First-principles data

1. PtSb(10-11) (P6<sub>3</sub>/mmc)/YCuO<sub>2</sub>(10-10) (P6<sub>3</sub>/mmc): r2SCAN+rVV10 (remark: this method failed a lab check: work of separation) interfacial work of separation 0.970 J m⁻²
2. AlInN<sub>2</sub>(010) (Pmc2<sub>1</sub>) [wurtzite (10-10)]/Si(100) (Fd-3m), coincidence cell 2: r2SCAN+rVV10 interfacial work of separation 2.26 J m⁻², shortest interatomic distance across the interface 1.78 Å, interfacial dipole energy -0.692 eV
3. PbBrF(001) (P4/nmm) on a CsF(100) (Fm-3m) substrate: r2SCAN+rVV10 with HSE06 band edges band offset VBM(PbBrF) − VBM(CsF) -0.376 eV, band offset CBM(PbBrF) − CBM(CsF) -4.46 eV
4. Bi(0001) coating on rock salt-structured KCl(110): r2SCAN+rVV10 with HSE06 band edges Schottky barrier Φ<sub>n</sub> 3.10 eV
5. Ba<sub>2</sub>HfO<sub>4</sub> (I4/mmm, no. 139): r2SCAN shear modulus of elasticity 62 GPa, Young's modulus of elasticity 159 GPa
6. TaN(11-20) (P-6m2)/AgInS<sub>2</sub>(103) (I-42d), coincidence cell 2: r2SCAN+rVV10 shortest interatomic distance across the interface 2.30 Å, interfacial dipole energy -0.984 eV
7. PbSnO<sub>3</sub>–SrSnO<sub>3</sub> heterointerface, (001) orientation, at the in-plane lattice constant of Y<sub>0.5</sub>Bi<sub>0.5</sub>ScO<sub>3</sub>: a dielectric-dependent hybrid + spin-orbit coupling band offset VBM(PbSnO<sub>3</sub>) − VBM(SrSnO<sub>3</sub>) 1.16 eV, calculated energy gap of PbSnO<sub>3</sub> 3.19 eV, calculated energy gap of SrSnO<sub>3</sub> 4.55 eV
8. LiRhO<sub>2</sub>(0001) (R-3m) on a MgCl<sub>2</sub>(0001) (P-3m1) substrate: r2SCAN+rVV10 with HSE06 band edges band offset VBM(LiRhO<sub>2</sub>) − VBM(MgCl<sub>2</sub>) 5.04 eV, band offset CBM(LiRhO<sub>2</sub>) − CBM(MgCl<sub>2</sub>) 1.42 eV
9. rock-salt TaC (Fm-3m, no. 225): r2SCAN+rVV10 mass density 14.50 g/cm3, energy relative to the most stable decomposition products -39 meV/atom, E<sub>coh</sub> per atom 8.75 eV per atom, total density of states (TDOS) at E<sub>F</sub> 0.30 per eV per atom [experiment: density 14.5 g/cm³ (NaCl type, X-ray density), cohesive energy 8.49 eV per atom (NaCl type)]
10. BN(100) (F-43m) on a Ba<sub>4</sub>As<sub>2</sub>O(001) (I4/mmm) substrate: r2SCAN+rVV10 with HSE06 band edges band offset VBM(BN) − VBM(Ba<sub>4</sub>As<sub>2</sub>O) -1.48 eV, band offset CBM(BN) − CBM(Ba<sub>4</sub>As<sub>2</sub>O) 3.18 eV
11. CoSi(111) (P2<sub>1</sub>3)/MgAl<sub>2</sub>Se<sub>4</sub>(0001) (R-3m): r2SCAN+rVV10 (remark: this method failed a lab check: work of separation) interfacial work of separation 0.785 J m⁻²
12. CdCN<sub>2</sub>(11-20) (R-3m)/GeSe(100) (Pnma): r2SCAN+rVV10 interfacial work of separation 0.438 J m⁻², shortest interatomic distance across the interface 2.69 Å, interfacial dipole energy 0.0951 eV
13. Sr<sub>2</sub>ZnN<sub>2</sub>(001) (I4/mmm)/BaSnO<sub>3</sub>(100) (Pm-3m): r2SCAN+rVV10 interfacial work of separation 1.33 J m⁻², shortest interatomic distance across the interface 2.21 Å, interfacial dipole energy -2.36 eV
14. LaSn<sub>3</sub>(110) (Pm-3m) deposited on ZrOS(110) (P2<sub>1</sub>3): r2SCAN+rVV10 with HSE06 band edges (remark: this method failed a lab check: a barrier's change between two metals on one substrate) Schottky barrier Φ<sub>n</sub> 0.536 eV, Schottky barrier Φ<sub>p</sub> 2.95 eV
15. W<sub>0.75</sub>Mo<sub>0.25</sub>Se<sub>2</sub>/HfSSe vdW heterojunction: r2SCAN+rVV10 with HSE06 band edges (remark: this method failed a lab check: barrier for holes) band offset VBM(HfSSe) − VBM(Mo<sub>0.25</sub>W<sub>0.75</sub>Se<sub>2</sub>) -0.809 eV
16. Pnma BiCuS2(001) on P21/c TaON(111): r2SCAN+rVV10 interfacial work of separation 0.740 J m⁻², shortest interatomic distance across the interface 1.99 Å, interfacial dipole energy -0.104 eV